DFT results

At the PBEsol level, the (11-20) surface of FePd in R-3m (4.0 Å film) shows a calculated band gap of 0.00 eV.
At the HSE06@PBE level, Cd$_{4}$Zn$_{4}$Se$_{3}$Te$_{5}$ in #6 shows a calculated band gap of 1.31 eV.
At the HSE03 level, a two-dimensional crystal of Sb$_{2}$Te$_{3}$ (antimony telluride) in #62 (2-layer slab) shows a calculated band gap of 0.74 eV. In the lab, bulk Sb2Te3 (R-3m) shows a band gap of 0.3 eV (300 K).
At the PBEsol level, a (110)-cut slab of CsCl (cesium chloride) (roughly 14 angstroms thick) shows a calculated band gap of 4.50 eV.